Calculated properties

DFT (r2SCAN) predicts that La2RhAu3Zn4 (space group P-4m2) has a Drude plasma energy ħΩ_p of 4.13 eV, a v_F,rms of 4.97 ×10⁵ m/s, a bulk resistivity × electron mean free path of 15.6 ×10⁻¹⁶ Ω m², a plasma frequency along the direction where it is lowest of 3.74 eV, a largest principal plasma frequency of 4.32 eV and a product of bulk resistivity and mean free path (ρ_0λ) along the optimal axis of 13.8 ×10⁻¹⁶ Ω m².
DFT (r2SCAN) gives ScAu4 (space group I4/m) a Drude plasma energy ħΩ_p of 4.70 eV, a v_F,rms of 7.19 ×10⁵ m/s, a bulk resistivity × electron mean free path of 16.9 ×10⁻¹⁶ Ω m², a plasma frequency along the direction where it is lowest of 4.59 eV, a largest principal plasma frequency of 4.75 eV and a product of bulk resistivity and mean free path (ρ_0λ) along the optimal axis of 16.9 ×10⁻¹⁶ Ω m².